compound  space group  theory  volume per atom [Å3/atom]
Al₄O₃(AsO₄)₂  P1̄  r2SCAN+D4  13
LaZnGa₂AlP₄O  R3m  HSE06  20